Calculations on MoCo2Al in Fm-3m (spins parallel) with PBEsol yield a net moment of 0.62 μB per atom. Calculations on AlIn5P4Sb2 in P3m1 with PBEsol yield an elastic constant C44 of 23.13 GPa, a Poisson's ratio (Hill average) of 0.298, a Vickers hardness (empirical estimate) of 4.087 GPa, a longitudinal speed of sound in a polycrystal of 4.380 km/s, a transverse speed of sound in a polycrystal of 2.350 km/s and an elastic Debye temperature of 259.3 K.